We ran HSE06 hybrid DFT on orthorhombic Ag$_{2}$GeS$_{4}$Si in No. 31 and found that its calculated VBM–CBM gap is 2.54 eV. When the (11-20) surface of FeCoPtNi in R3m (7.8 Å film) is calculated with HSE06 hybrid DFT, the calculated VBM–CBM gap is 0.00 eV. When Mg3La3AuIn2 in P-62m is calculated with HSE03, the calculated VBM–CBM gap is 0.00 eV. When cubic NiRuSc$_{2}$ (110) in No. 225 (4.4 Å slab) is calculated with HISS, the calculated VBM–CBM gap is 0.00 eV. We ran HSE06 hybrid DFT on a (100) film of Pd5Ni7 (about 12 Å thick ({10-12} on the underlying hexagonal axes), with Fe for the outermost Pd) and found that its calculated VBM–CBM gap is 0.00 eV. We ran vdW-DF on cubic CoCrFeGa (110) in No. 216 (6.0 Å slab) (remark: doubtful) and found that its calculated VBM–CBM gap is 0.00 eV. When monoclinic BrCl$_{4}$Na$_{5}$ (010) in No. 12 (4.0 Å slab) is calculated with TASK (remark: doubtful: the result may have an error that comes from the set-up or the analysis), the calculated VBM–CBM gap is 6.70 eV. We ran HISS on a 2D sheet of monoclinic S$_{2}$Se$_{4}$Sn$_{2}$Zr in No. 12 (1 layer thick) and found that its calculated VBM–CBM gap is 1.37 eV. When orthorhombic Cd$_{2}$MgS$_{2}$Se in No. 44 is calculated with DFT (PBEsol), the calculated VBM–CBM gap is 1.36 eV. We ran r2SCAN meta-GGA on monoclinic AgBPt$_{2}$ (110) in No. 11 (12.5 Å slab) and found that its calculated VBM–CBM gap is 0.00 eV. When tetragonal NiZn$_{3}$Zr$_{4}$ (110) in No. 123 (4.6 Å slab) is calculated with HISS, the calculated VBM–CBM gap is 0.00 eV. When rhombohedral CaHfO$_{3}$ (11$\bar{2}$0) in No. 148 (5.5 Å slab) is calculated with HISS, the calculated VBM–CBM gap is 5.82 eV. When orthorhombic Ag$_{2}$AlGaSe$_{8}$Zn$_{4}$ in No. 38 is calculated with optPBE-vdW, the calculated VBM–CBM gap is 0.72 eV. We ran HSE06 hybrid DFT on tetragonal Ag$_{2}$I$_{4}$Te (100) in No. 87 (8.0 Å slab) and found that its calculated VBM–CBM gap is 2.22 eV. We ran HSE06 hybrid DFT on monoclinic Li$_{3}$O$_{4}$Os in No. 12 (remark: not the ground state; doubtful) and found that its calculated VBM–CBM gap is 0.38 eV. When tetragonal S$_{3}$Sr in No. 113 is calculated with evGW0@PBEsol, the calculated VBM–CBM gap is 2.89 eV. When the (10-10) surface of Pb5CdS6 in P-3m1 (10.7 Å film) is calculated with DFT-LDA, the calculated VBM–CBM gap is 0.81 eV. We ran HSE06 hybrid DFT on trigonal F$_{4}$FeMn$_{3}$Se$_{4}$ in No. 156 and found that its calculated VBM–CBM gap is 0.00 eV. We ran HSE06 hybrid DFT on a slab cut parallel to the (001) plane of MoV (thickness ≈ 12 Å, indexed as {100} in the underlying cubic cell, W substituted for the outermost Mo) and found that its calculated VBM–CBM gap is 0.00 eV. When monoclinic AuCu$_{6}$In$_{2}$ in No. 12 is calculated with DFT (PBEsol), the calculated VBM–CBM gap is 0.00 eV. We ran r²SCAN+SOC on tetragonal Al$_{4}$GaY$_{5}$ (110) in No. 123 (10.1 Å slab) and found that its calculated VBM–CBM gap is 0.00 eV. We ran DFT (PBEsol) on tetragonal CrV$_{8}$ (101) in No. 139 (11.1 Å slab) and found that its calculated VBM–CBM gap is 0.00 eV. When cubic O$_{12}$ReU$_{3}$ in No. 229 is calculated with HISS (remark: doubtful), the calculated VBM–CBM gap is 0.00 eV. We ran HSE12s on the (010) surface of Rb5H3Cl2 in C2/m (6.5 Å film) (remark: doubtful: the cells may differ in a second way, such as a distortion that only some of them made, so their differences needn't come from the stated change) and found that its calculated VBM–CBM gap is 3.36 eV. When a (001) film of Al (about 12 Å thick, with Cu for the outermost Al) is calculated with DFT-LDA, the calculated VBM–CBM gap is 0.00 eV. We ran DFT (PBEsol) on the (100) surface of NaMg2AlSe4 in I-42m (6.3 Å film) and found that its calculated VBM–CBM gap is 1.64 eV. We ran r²SCAN+SOC on tetragonal BiHfMg (100) in No. 129 (10.8 Å slab) and found that its calculated VBM–CBM gap is 0.00 eV. When the (001) surface of AuCu2 in I41/amd (17.2 Å film) is calculated with r²SCAN+rVV10+SOC, the calculated VBM–CBM gap is 0.00 eV. When tetragonal Au$_{2}$GaY$_{3}$ in No. 123 is calculated with HSE06 hybrid DFT, the calculated VBM–CBM gap is 0.00 eV. When the (0001) surface of MoGe2 in P6222 (13.5 Å film) is calculated with DFT-LDA, the calculated VBM–CBM gap is 0.00 eV. As measured, bulk MoGe2 (phase not stated) has a band gap of 0 eV (metallic, no gap). We ran DFT (PBEsol) on the (110) surface of Fr2NiCl6 in Fm-3m (10.9 Å film) and found that its calculated VBM–CBM gap is 0.69 eV. We ran r2SCAN meta-GGA on rhombohedral AuCoIn$_{2}$Sb$_{2}$ (11$\bar{2}$0) in No. 166 (8.9 Å slab) and found that its calculated VBM–CBM gap is 0.00 eV.